With PBEsol, we obtain for the neutral magnesium vacancy in Cd₂MgSeTe₂ [No. 5] (24-atom cell) a mean radial displacement of the defect's first coordination shell (positive outward) of -0.194 Å and a largest displacement magnitude among host-lattice atoms of 0.229 Å.
Calculations on a neutral Ca vacancy in CaTcF6 [Fm-3m] (32-atom cell) with r²SCAN yield a mean radial displacement of the defect's first coordination shell (positive outward) of 0.124 Å and a largest displacement magnitude among host-lattice atoms of 0.124 Å.
Calculations on the neutral antimony vacancy in SnCuSb [No. 156] (27-atom cell) with r²SCAN yield a mean radial displacement of the defect's first coordination shell (positive outward) of 0.029 Å and a largest displacement magnitude among host-lattice atoms of 0.162 Å.
Calculations on neutral antisite gallium on the gold sublattice (9-fold site) in Ga₂Ag₃Au₈ [No. 65] (26-atom cell) with r²SCAN yield a mean radial displacement of the defect's first coordination shell (positive outward) of -0.021 Å and a largest displacement magnitude among host-lattice atoms of 0.093 Å.
With r²SCAN, we obtain for a neutral P vacancy (site 3 of 4) in Ta3NbP4 [Pmm2] (32-atom cell) a mean radial displacement of the defect's first coordination shell (positive outward) of 0.010 Å and a largest displacement magnitude among host-lattice atoms of 0.061 Å.
Calculations on the neutral silver vacancy in AgLuCs₂Cl₆ [No. 225] (40-atom cell) with r²SCAN yield a mean radial displacement of the defect's first coordination shell (positive outward) of 0.049 Å and a largest displacement magnitude among host-lattice atoms of 0.123 Å.
Calculations on the neutral germanium vacancy in In₂Ag₂GeSe₆ [No. 9] (44-atom cell) with r²SCAN yield a mean radial displacement of the defect's first coordination shell (positive outward) of -0.389 Å and a largest displacement magnitude among host-lattice atoms of 1.546 Å.
Calculations on a neutral Sr-on-Hf antisite in Ba2SrHf2O7 [I4/mmm] (24-atom cell) with r²SCAN yield a mean radial displacement of the defect's first coordination shell (positive outward) of 0.148 Å and a largest displacement magnitude among host-lattice atoms of 0.342 Å.
Calculations on a neutral Rh vacancy in La2RhPtP2 [P3m1] (54-atom cell) with r²SCAN yield a mean radial displacement of the defect's first coordination shell (positive outward) of 0.060 Å and a largest displacement magnitude among host-lattice atoms of 0.132 Å.
Calculations on the neutral cobalt vacancy (site 2 of 4) in NiCo₇Fe₈ [No. 139] (32-atom cell) with r²SCAN yield a mean radial displacement of the defect's first coordination shell (positive outward) of -0.079 Å and a largest displacement magnitude among host-lattice atoms of 0.087 Å.
With r²SCAN, we obtain for the neutral sulfur vacancy in ordered YTe₀.₅S₀.₅ [No. 194] (32-atom cell) a mean radial displacement of the defect's first coordination shell (positive outward) of 0.011 Å and a largest displacement magnitude among host-lattice atoms of 0.043 Å.
With r²SCAN, we obtain for neutral antisite yttrium on the nickel sublattice in Zn₃Ni₂Y [No. 191] (36-atom cell) a mean radial displacement of the defect's first coordination shell (positive outward) of 0.233 Å and a largest displacement magnitude among host-lattice atoms of 0.238 Å.
Calculations on a neutral Sn vacancy in Rb2SnSb2 [Ibam] (30-atom cell) with r²SCAN yield a mean radial displacement of the defect's first coordination shell (positive outward) of -0.573 Å and a largest displacement magnitude among host-lattice atoms of 0.972 Å.
Calculations on the neutral arsenic vacancy in Ni₄Zr₃Sb₂As₂ [No. 42] (33-atom cell) with r²SCAN yield a mean radial displacement of the defect's first coordination shell (positive outward) of 0.103 Å and a largest displacement magnitude among host-lattice atoms of 0.130 Å.
With r²SCAN, we obtain for neutral antisite zirconium on the scandium sublattice in ZrScMg [No. 129] (24-atom cell) a mean radial displacement of the defect's first coordination shell (positive outward) of -0.010 Å and a largest displacement magnitude among host-lattice atoms of 0.021 Å.
With r²SCAN, we obtain for the neutral chlorine vacancy in PbFCl-type CaHCl [No. 129] (48-atom cell) a mean radial displacement of the defect's first coordination shell (positive outward) of 0.000 Å and a largest displacement magnitude among host-lattice atoms of 0.118 Å.